| Crystal | Space group | System | Theory | Strain energy E<sub>s</sub> [meV/atom] | Average in-plane stress (tensile positive) [GPa] |
|---|---|---|---|---|---|
| zinc gallium selenide | #40 | (001)-plane biaxial strain: -0.5% | GGA-PBEsol | 0.347 | -0.271 |
| Sr2HfSnO6 | C2/m | +1% biaxial strain in the (001) plane | AM05 | 2.173 | 2.800 |